DFT results

Formula	Symmetry	Method	Remark	ΔE (vs. I-4 phase) [meV/atom]
tetragonal Cu2ZnSnS4	P-42c	mBEEF	doubtful: it includes the strain energy of another functional's geometry	1.88
AlPS4	I222	PBEsol+D3	doubtful: it includes the strain energy of another functional's geometry	20.70